Computed values

1. PdPt2B (Cmcm), (100) slab, 8.4 Å film: vdW-DF2 (remark: doubtful: the cell, or its vacuum, may be too small for this result) vacuum work function 5.3 eV
2. SrMgPtGa2 (Imm2), (100) surface, 6.5 Å film: TM vacuum work function 3.5 eV
3. Sr2Sn2Bi (Cmmm), (110) surface, 13.1 Å film: r2SCAN+SOC vacuum work function 3.1 eV
4. Ti4HfN4 (I4/m), (001) slab, 8.4 Å film: PBEsol vacuum work function 2.9 eV
5. Fe3MnHf4 (P4/mmm), (110) slab, 11.0 Å film: BEEF-vdW vacuum work function 4.5 eV
6. Ta2BSe2 (R-3m), free-standing 2D crystal, 1 layer: HISS (remark: doubtful) vacuum work function 5.5 eV
7. In2Sb4Se4Te5, Ge substituting for Sb (site 3 of 4) in a sheet, 25% Ge: optB88-vdW (remark: doubtful) vacuum work function 5.3 eV
8. SnNiMn (P63/mmc), (11-20) slab, 8.6 Å film: r²SCAN vacuum work function 4.6 eV
9. Pt2TaMg (P4/mmm), (110) slab, 6.1 Å film: HSE06 vacuum work function 4.3 eV
10. Al2GaMn (I4/mmm), (100) slab, 7.5 Å film: PBEsol vacuum work function 4.6 eV
11. In4PdPt2, thin film exposing the (10-11) face, about 7 Å thick (on the ordered crystal's own axes), with Mg for the outermost In: r²SCAN vacuum work function 3.7 eV
12. Ga2CuPdBa (P4/nmm), (110) slab, 4.4 Å film: PBEsol vacuum work function 2.9 eV
13. Ti2NbMo3 (Amm2), (010) surface, 8.7 Å film: PBEsol vacuum work function 4.4 eV
14. CoFe5 (P-3m1), (11-20) slab, 4.0 Å film: PBEsol vacuum work function 4.9 eV
15. Sr8N4O (F-43m), (001) surface, 10.8 Å film: HISS+SOC vacuum work function 2.6 eV
16. Mo6WNb3 (P21/m), (010) slab, 4.5 Å film: r²SCAN vacuum work function 4.4 eV
17. Cr2FeSe4 (C2/m), (110) slab, 13.6 Å film: LDA vacuum work function 5.0 eV
18. Zn5Cu4Pd, thin film exposing the (110) face, about 8 Å thick, with Al for the outermost Zn: HSE06 (remark: doubtful) vacuum work function 4.7 eV
19. AlGa2Hf2 (Fdd2), (100) slab, 11.6 Å film: HSE06 vacuum work function 4.0 eV
20. La2SeSTe4, neutral La vacancy (next to 4 S, 1 Se and 4 Te) in a sheet, 32-atom cell: HSE06 (remark: doubtful) vacuum work function 5.4 eV
21. Fe3VTa2 (P63/mmc), (10-10) slab, 8.4 Å film: PBEsol vacuum work function 4.4 eV
22. MnTi2Te6 (C2/m), free-standing 2D crystal, 2 layers: LDA vacuum work function 5.1 eV
23. Zn3PdPt2Zr3 (P-62m), (10-10) slab, 6.2 Å film: HSE06 vacuum work function 3.8 eV
24. InNi2Zr2 (Cmmm), (110) slab, 3.8 Å film: PBEsol vacuum work function 3.7 eV
25. WZrO4 (I41/amd), (110) slab, 3.5 Å film: MS0 vacuum work function 3.3 eV
26. TaVSi (Pnma), (001) surface, 3.9 Å film: PBEsol vacuum work function 4.6 eV
27. Ti4AlSb (C2/m), (110) surface, 13.6 Å film: HSE06 vacuum work function 3.0 eV
28. Fe2NdSi2 (I4/mmm), (101) slab, 7.3 Å film: PBEsol+U+SOC vacuum work function 4.6 eV
29. MoTi2 (I4/mmm), (001) slab, 14.1 Å film: PBEsol vacuum work function 3.5 eV
30. NiYGe2 (Cmcm), (100) slab, 8.1 Å film: r²SCAN vacuum work function 4.1 eV
31. VHfS2Se2, free-standing 2D crystal: HSE12 (remark: doubtful: this k-mesh is coarse for a metal) vacuum work function 6.2 eV
32. GaPdMg (Pnma), (010) slab, 6.3 Å film: r2SCAN+SOC vacuum work function 4.1 eV